Simulation summary

PBEsol ΔSCF on r2SCAN+rVV10 geometries predicts that a surface O atom (bonded to 2 Si; 1.8 Å below the surface's top heavy atom; one of 7 alike) of α-quartz SiO2(0001) with 9.7 F per nm² (remark: its lab check passed, but had no case like this) has a binding energy E_b of the oxygen 1s level with respect to the vacuum level on a scale anchored to one measured peak of 539.22 eV and a ΔBE(O 1s) vs. the substrate peak of 0.29 eV.